Formula; Symmetry; Method; Remark; Magnetization M [μB/atom]
CuHg3Se4; I-42m; r2SCAN+rVV10; -; 0.00
Mg4Mn5O18Te3; C2/c; r2SCAN+U; -; 0.00
Pd2Te; Pnma; r2SCAN+rVV10; -; 0.00
Er2CoGe6; Amm2; r2SCAN+rVV10; 4f moments left out; 0.00
AsS3Tm4; Cmmm; r2SCAN+rVV10; 4f moments left out; 0.00
AgTeTl; Pnma; r2SCAN+rVV10; -; 0.00
Bi15GaLa16O48; R3; B3LYP; -; 0.00
As8CuGe7Te20; P1; r2SCAN+rVV10; -; 0.00
CeMg3Pt2; Pmc21; r2SCAN; the magnetic order is undecided; 0.18
Rh4AlSi3; R3; r2SCAN; -; 0.00
B2MgO6Pb2; C2/m; r2SCAN; -; 0.00
Cd2ISb; Pna2_1; r2SCAN+rVV10; -; 0.00